Calculated properties

tetragonal AlP in P4₂/mnm, No. 136, -3% uniaxial strain parallel to [001] by DFT-LDA → theoretical smallest direct gap 2.190 eV; vs lab value: unstrained AlP (zincblende, F-43m): smallest direct gap 3.62 eV (298 K)
hexagonal Tl₃AsO₄ in P6₃, No. 173 by DD-PBE0+SOC → theoretical smallest direct gap 4.039 eV